Calculated properties

ωB97X-D3(BJ) gives gaseous HNsBu2⁺ (doublet, cation of: di-sec-butylamine) a maximum Hirshfeld spin on an individual CH<sub>3</sub> fragment of 0.08, a sum of Hirshfeld atomic spin populations within each CH<sub>2</sub> group of 0.02, a Hirshfeld spin population per CH group (minimum value) of 0.05, a maximum Hirshfeld spin on an individual CH fragment of 0.06 and a spin population (Hirshfeld) of the NH moiety of 0.68.